{"compound": "At2BrCl5", "space_group": "No. 8", "method": "rVV10", "bulk modulus [GPa]": 15}
{"compound": "Fr3Cu3Sb2", "space_group": "No. 166", "method": "N12", "bulk modulus [GPa]": 15}
{"compound": "Hf3TiNb2CoSb2", "space_group": "Amm2", "method": "PBEsol", "bulk modulus [GPa]": 150}
{"compound": "Sn4Si3Ge5", "space_group": "No. 8", "method": "PBEsol", "bulk modulus [GPa]": 61}
{"compound": "Mg6S5Se", "space_group": "No. 146", "method": "MACE-MPA-0 (machine-learned potential)", "bulk modulus [GPa]": 52}
{"compound": "Zr4CuC2N", "space_group": "No. 166", "method": "MACE-MPA-0 (machine-learned potential)", "bulk modulus [GPa]": 159}
{"compound": "HfCr3Zn2N2", "space_group": "Cm", "method": "MACE-MPA-0 (machine-learned potential)", "bulk modulus [GPa]": 133}
{"compound": "MgAg2TiS4", "space_group": "No. 82", "method": "AM05", "bulk modulus [GPa]": 62}
{"compound": "WTiSi2C4", "space_group": "P3m1", "method": "PET-MAD-S 1.6 (machine-learned potential)", "remark": "doubtful: the cell is unstable against strain in DFT", "bulk modulus [GPa]": 196}
{"compound": "Ta2MoFe", "space_group": "Fm-3m", "method": "PET-OMat-S (machine-learned potential)", "bulk modulus [GPa]": 220}
{"compound": "Sr3Cu2Ga7", "space_group": "No. 12", "method": "PBEsol", "bulk modulus [GPa]": 61}
{"compound": "MgAgCu2", "space_group": "I-4m2", "method": "PBEsol", "bulk modulus [GPa]": 107}